TaSn2S3Te2Se [Cm] by PET-OMAD-S (machine-learned potential) (remark: doubtful: it includes the strain energy of another functional's geometry) → formation energy referenced to the Cm phases of TaSn2S3Se3 and TaSn2S3Te3 -3.129 meV per atom
TaSn2S3TeSe2 [Cm, No. 8] by rev-vdW-DF2 → formation energy referenced to the Cm phases of TaSn2S3Se3 and TaSn2S3Te3 -2.832 meV per atom